First-principles data

YAG (Y3Al5O12) [Ia-3d]
functional: vdW-DF-cx
longitudinal velocity of sound: 8.45 km s⁻¹
speed of sound (shear): 4.88 km s⁻¹
Debye temperature: 728 K
measured: longitudinal speed of sound = 8.52 km/s (garnet, 298 K, zero-pressure intercept of fit to high-pressure data, sideband fluorescence), transverse speed of sound = 4.94 km/s (garnet, 298 K, zero-pressure intercept of fit to high-pressure data, sideband fluorescence), Debye temperature = 747 K (garnet, from elastic constants)